Calculations on a (010)-oriented monoclinic bismuth oxide surface (thickness t = 8.1 Å) with rSCAN yield an electron affinity (EA) of 2.57 eV.